Computed values

According to r2SCAN, a (103) slab of ThTiN2 (space group #59) has a γ_surf of 1.5 J/m².

According to r2SCAN, a (100) slab of inverse spinel CuGa2O4 (space group #74) has a γ_surf of 1.1 J/m².

According to r2SCAN, a (01-12) slab of ordered LiBa0.75Sr0.25P (space group #164) (remark: perhaps lowered by a distortion) has a γ_surf of 0.6 J/m².

At the r2SCAN level, a (10-10) slab of Tc2MnPd3 (space group #189) shows a γ_surf of 2.0 J/m².

At the r²SCAN+rVV10 level, a (101) slab of ordered IrTe0.5S1.5 (space group #62) shows a γ_surf of 0.9 J/m².

According to r2SCAN, a (201) slab of TbS2 (space group #14) has a γ_surf of 0.8 J/m².

According to r2SCAN, the (112) surface of V5NiRh2 (space group P-4m2) has a γ_surf of 2.8 J/m².

At the r²SCAN+U+rVV10 level, a (001) slab of Ag2CuO4 (space group #88) shows a γ_surf of 0.6 J/m².

According to r2SCAN, a (201) slab of V3Ni6Al (space group #11) has a γ_surf of 2.6 J/m².

At the r2SCAN level, a (211) slab of Ga8Al7PbAs16 (space group #42) shows a γ_surf of 0.7 J/m².

According to r²SCAN+rVV10, a (20-3) slab of Na13Ta3W2Se20 (space group #9) has a γ_surf of 0.2 J/m².

According to r2SCAN, the (21-30) surface of AgAu3Sc4O8 (space group P63/mmc) has a γ_surf of 1.5 J/m².

According to r²SCAN+rVV10, the (110) surface of KGaSe2 (space group I-4m2) (remark: may be polar) has a γ_surf of 0.9 J/m².

According to r2SCAN, a (31-1) slab of Tl2WO6 (space group #14) (remark: perhaps lowered by a distortion) has a γ_surf of 0.7 J/m².

At the r2SCAN level, a (001) slab of LuCuI4 (space group #7) shows a γ_surf of 0.1 J/m².

According to r2SCAN, a (0001) slab of Na4Sn2Si3O12 (space group #167) (remark: perhaps lowered by a distortion) has a γ_surf of 1.5 J/m².